First-principles data

crystal	space group	case	theory	atomic volume [Å3/atom]
SrY2Se2S2	P2/m	1 + 1 superlattice	r2SCAN	29